Calculated properties

Within PET-OMAD-S (machine-learned potential), tetragonal Ba2SbI (#123) (+1.6% biaxial strain in the (001) plane) is found to have an average volume per atom of 43.7 Å^3/atom.
monoclinic Fe3Ni2 (#12) (+1.2% biaxial strain in the (100) plane) was studied in CHGNet 0.3.0 (machine-learned potential), where its average volume per atom equals 11.5 Å^3/atom.
Within HSE06@PBE, BaSnZr2O6 (Pmm2) is found to have a calculated VBM–CBM gap of 4.19 eV.
Within MACE-MPA-0 (machine-learned potential), SnSiO4 (P21212) is found to have an incompressibility of 229 GPa.
trigonal ordered Sn0.25Si0.75C (#156) (-3% biaxial strain in the (0001) plane) was studied in PBEsol, where its static dielectric constant κ equals 11.2.
trigonal Ti3Nb3Al2C4 (#164) was studied in PBEsol, where its average volume per atom equals 12.8 Å^3/atom.
Within GFN1-xTB (tight binding), monoclinic ordered Sn0.25Ge0.375Si0.375 (#8) is found to have a Hill shear modulus of 29.49 GPa, a Hill Young's modulus E_H of 77.33 GPa, a Poisson's ratio (Hill) of 0.311, an empirical-model Hv of 4.453 GPa, a longitudinal sound speed in the polycrystalline material of 4.909 km s⁻¹ and a polycrystalline transverse sound velocity of 2.570 km s⁻¹.
trigonal ordered Ga0.5Al0.5N (#156) (-2% biaxial strain in the (0001) plane) was studied in GLLB-SC, where its conduction-band effective mass equals 0.26 m_0.
tetragonal TiTaRu2 (#123) was studied in r2SCAN, where its average volume per atom equals 15.1 Å^3/atom.
Within PBEsol, W3ReO12 (Pmm2) is found to have a formation energy of -2.07 eV atom⁻¹.
Within r2SCAN, orthorhombic TaNbO5 (#26) is found to have a d_max from O to its first coordination shell of 1.923 angstrom.
monoclinic Ni3Al4 (#12) (+0.5% uniaxial strain along [001]) was studied in PBE, where its average DOS within approximately ±0.2 eV of the Fermi level equals 0.504 states/eV per atom, its ΔE vs. the undeformed cell equals 0.036 meV atom⁻¹ and its σ_uniaxial (tensile > 0) equals 0.227 GPa.
In the lab, In0.25Ga0.75As (alloy, F-43m) shows a band gap of 1.18 eV (film, strained on GaAs, optical measurement). tetragonal ordered In0.25Ga0.75As (#115) was studied in RPBE, where its calculated direct gap E_g,dir equals 0.306 eV.
trigonal Sb2PI (#156) (at 6 GPa) was studied in LDA, where its average DOS within approximately ±0.4 eV of the Fermi level equals 0.387 states/eV per atom.
Within PBE, tetragonal ordered Sn0.25Si0.75O2 (#115) is found to have a calculated VBM–CBM gap of 3.62 eV.
trigonal ordered Cd0.5Hg0.5Te (#156) was studied in PBEsol+D3(BJ), where its formation energy equals -0.12 eV atom⁻¹.
orthorhombic CdMgSSe (#25) was studied in PET-MAD-S 1.6 (machine-learned potential), where its incompressibility equals 53 GPa.
rhombohedral LaAlO3 (R-3c) (-0.8% biaxial strain in the (0001) plane) was studied in PBE, where its hole effective mass m_h* harmonically averaged over directions equals 1.624 m_0, its ΔE vs. the undeformed cell equals 2.059 meV atom⁻¹ and its mean in-plane normal stress in the tension-positive convention equals -3.417 GPa.
CdZn2O3 (Cm) (+0.75% uniaxial strain along [100]) was studied in HSE06@PBE, where its calculated VBM–CBM gap equals 1.75 eV.
Within r2SCAN+rVV10, Cu2TeSe (P-6m2) is found to have a calculated VBM–CBM gap of 0.00 eV.
orthorhombic WMo2 (#69) was studied in rev-vdW-DF2, where its average DOS within approximately ±0.2 eV of the Fermi level equals 0.548 states/eV per atom and its average Fermi velocity equals 7.732 10⁵ m/s.
A freestanding sheet of ordered InTe0.25S0.75 (+1% biaxial strain in its plane) was studied in PBE (remark: doubtful), where its electron affinity (EA) equals 3.87 eV.
In experiments on FeCl2 (lawrencite, R-3m), the density is 3.162 g/cm³. 1T-iron(II) chloride (#164) was studied in rev-vdW-DF2, where its lattice constant a equals 3.472 angstrom, its unit-cell parameter c equals 5.819 angstrom, its mass per unit volume equals 3.464 g/cm³ and its mean nearest-neighbour distance equals 2.449 angstrom.
Within PBEsol, rhombohedral V2PtNiSi2 (#160) is found to have an average volume per atom of 14.6 Å^3/atom.